{"formula": "aminated (001) surface of monoclinic HfO2 with 3.8 bridging NH2 and 3.8 bridging OH groups per nm²", "case": "surface Hf atom (bonded to 6 O, and to O of the adsorbate; 1.6 Å below the adsorbate-free surface's top heavy atom) beside reacted H2O (split into OH (on Hf) and H (on N)), at a coverage of 0.95/nm²", "xc": "PBEsol ΔSCF on r2SCAN+rVV10 geometries", "remark": "its lab check passed, but had no case like this; the surface is metastable, as it has a lower form; other products may be lower; less sure for a transition metal in a compound", "Hf 4f7/2 binding energy shift relative to the substrate peak [eV]": 0.13}
{"formula": "H-covered Ru(0001) (θ = 1 ML, fcc sites)", "case": "Hf atom (in C12H33HfN4, which has no bond to the surface; bonded to 4 N) of reacted Hf(NEtMe)4 (turned into C12H33HfN4 (with H from the slab, with no bond to the surface)), at a coverage of 0.63/nm²", "xc": "r2SCAN ΔSCF on r2SCAN+rVV10 geometries", "remark": "not checked against measurements; other products may be lower; a charge-transfer final state, so the main line may lie higher; less sure for a transition metal in a compound", "core-level Hf 4f7/2 binding-energy shift (relative to Hf bonded to 4 N in gaseous Hf(NEtMe)4, after adding the adsorbate-free surface's work function) [eV]": 1.11, "final-state (screening) part of the Hf 4f7/2 shift (relative to Hf bonded to 4 N in gaseous Hf(NEtMe)4, after adding the adsorbate-free surface's work function) [eV]": -1.47}
{"formula": "(111) face of TiN with a full O adlayer, one-third H-capped, occupying the positions of the missing next N layer", "case": "Hf atom (in C11H24HfN3, which has no bond to the surface; bonded to 3 N and 5 C) of reacted HfCp(NMe2)3 (turned into C11H24HfN3 (with H from the slab, with no bond to the surface)), at a coverage of 0.62/nm²", "xc": "RPBE ΔSCF on r2SCAN+rVV10 geometries", "remark": "not checked against measurements; an idealized termination; other products may be lower; a charge-transfer final state, so the main line may lie higher; less sure for a transition metal in a compound", "core-level Hf 4f7/2 binding-energy shift (relative to Hf bonded to 3 N and 5 C in gaseous HfCp(NMe2)3, after adding the adsorbate-free surface's work function) [eV]": -0.42}
{"formula": "clean AlN(10-10)", "case": "Hf atom (in C9H17HfN2; bonded to 2 N and 5 C, and to 2 N of the surface) of reacted HfCp(NMe2)3 (split into C9H17HfN2 (on Al and N) and C2H6N (on Al)), at a coverage of 0.59/nm²", "xc": "HSE06 ΔSCF on r2SCAN+rVV10 geometries", "remark": "not checked against measurements; other products may be lower; less sure, as electrons probably drifted into a level that the hole pulls down; less sure for a transition metal in a compound", "core-level shift (CLS) of Hf 4f7/2 referenced to Hf with 3 N and 5 C bonded neighbors in the isolated HfCp(NMe2)3 molecule [eV]": 1.20}
{"formula": "a-SiO2 (4.1 F/nm²)", "case": "Hf atom (bonded to 4 N, and to O of the surface) of intact adsorbed Hf(NEt2)4, at a coverage of 0.69/nm²", "xc": "r2SCAN ΔSCF on r2SCAN+rVV10 geometries", "remark": "not checked against measurements; one small patch, and a learned potential made the glass; the surface is metastable, as it has a lower form; less sure for a transition metal in a compound", "core-level Hf 4f7/2 binding-energy shift (relative to Hf bonded to 4 N in gaseous Hf(NEt2)4) [eV]": 1.12, "initial-state part of the Hf 4f7/2 shift (relative to Hf bonded to 4 N in gaseous Hf(NEt2)4) [eV]": 1.67, "final-state (screening) part of the Hf 4f7/2 shift (relative to Hf bonded to 4 N in gaseous Hf(NEt2)4) [eV]": -0.55}
{"formula": "bare NiSi(010), in the setting Pnma, whose b is the shortest axis", "case": "Hf atom (bonded to 3 N and 5 C) of intact adsorbed HfCp(NMe2)3, coverage 0.44 per nm²", "xc": "PBEsol ΔSCF on r2SCAN+rVV10 geometries", "remark": "not checked against measurements; the thin slab distorts; the surface is metastable, as it has a lower form; less sure for a transition metal in a compound", "core-level Hf 4f7/2 binding-energy shift (relative to Hf bonded to 3 N and 5 C in gaseous HfCp(NMe2)3, after adding the adsorbate-free surface's work function) [eV]": 0.45}
{"formula": "bare β-Si3N4(10-10)", "case": "Hf atom (in C6H17HfN3; bonded to 3 N, and to 2 N of the surface) of reacted Hf(NMe2)4 (split into C6H17HfN3 (on N and Si), H (on N) and C2H6N (on Si)), coverage 0.76 per nm²", "xc": "HSE06 ΔSCF on r2SCAN+rVV10 geometries", "remark": "not checked against measurements; other products may be lower; less sure, as electrons probably drifted into a level that the hole pulls down; less sure for a transition metal in a compound", "Hf 4f7/2 core-level shift referenced to Hf bound to 4 N in gaseous TDMAH [eV]": 1.93}
{"formula": "clean Mo(110) surface", "case": "Hf atom (bonded to 4 O, and to Mo of the surface) of intact adsorbed Hf(OEt)4, at a coverage of 0.65/nm²", "xc": "r2SCAN ΔSCF on r2SCAN+rVV10 geometries", "remark": "not checked against measurements; less sure for a transition metal in a compound", "core-level Hf 4f7/2 binding-energy shift (relative to Hf bonded to 4 O in gaseous Hf(OEt)4, after adding the adsorbate-free surface's work function) [eV]": -1.54, "initial-state part of the Hf 4f7/2 shift (relative to Hf bonded to 4 O in gaseous Hf(OEt)4, after adding the adsorbate-free surface's work function) [eV]": 1.39, "final-state (screening) part of the Hf 4f7/2 shift (relative to Hf bonded to 4 O in gaseous Hf(OEt)4, after adding the adsorbate-free surface's work function) [eV]": -2.93}
{"formula": "hydroxylated wurtzite ZnO(10-10) slab with surface densities of 3.0 terminal OH, 3.0 bridging OH and 3.0 H2O per nm²", "case": "Hf atom (in C6H18HfN3; bonded to 3 N, and to 2 O of the surface) of the adsorbed product of the step O-H* + Hf(NMe2)4 → O-Hf(NMe2)3* + HNMe2, at a coverage of 0.75/nm²", "xc": "PBEsol ΔSCF on r2SCAN+rVV10 geometries", "remark": "not checked against measurements; the product may have lower forms; less sure for a transition metal in a compound", "Hf 4f7/2 core-level shift referenced to Hf bound to 4 N in gaseous TDMAH [eV]": -0.35}
{"formula": "hydroxylated m-ZrO2(-111) at a bridging OH coverage of 4.5 nm⁻²", "case": "Hf atom (in C4H12HfN2; bonded to 2 N, and to 4 O of the surface) of the adsorbed product of the step O-H* + O-Hf(NMe2)3* → (O)2Hf(NMe2)2* + HNMe2 (earlier: Hf(NMe2)4 binds at O-H and loses NMe2 as HNMe2), at a coverage of 0.75/nm²", "xc": "r2SCAN ΔSCF on r2SCAN+rVV10 geometries", "remark": "not checked against measurements; the product may have lower forms; less sure for a transition metal in a compound", "Hf 4f7/2 core-level shift referenced to Hf bound to 4 N in gaseous TDMAH [eV]": -0.26, "initial-state effect on the Hf 4f7/2 BE shift, referenced to Hf with 4 N neighbours in gas-phase tetrakis(dimethylamido)hafnium [eV]": 0.65, "core-hole screening contribution to the Hf 4f7/2 BE shift, referenced to Hf bonded to 4 N in gaseous tetrakis(dimethylamino)hafnium [eV]": -0.91}